Simulation summary

## TiAu2Cu (space group P4/mmm), (110) surface, 8.4 Å film
PBEsol results
calculated band gap: 0.00 eV

## BaNi3 (space group P63/mmc), (10-10) surface, 10.6 Å film
PBEsol results
density of states within about 0.2 eV of the Fermi level: 1.237 states/eV per atom

## Ca2MgO3 (space group No. 71), (001) surface, 9.8 Å thick
r2SCAN results
ionization potential: 3.45 eV

## Rb2NiH4 (space group I4/mmm)
PBEsol results
calculated smallest direct gap: 1.385 eV

## Cu3AsS4 (space group I-42m), N substituting for S, 1 in 16
PBEsol results
substitution energy: 1.73 eV

## La3AlN (space group R-3m)
PBEsol results
density of states within about 0.4 eV of the Fermi level: 0.591 states/eV per atom

## HfAgZn (space group No. 189), (10-10) surface, 20.1 Å thick
PBEsol results
surface energy: 1.82 J/m²

## Hf2TaS5Te (space group No. 156), neutral S vacancy (site 4 of 5), 36-site supercell
rVV10 results
density of states within about 0.4 eV of the Fermi level: 0.485 states/eV per atom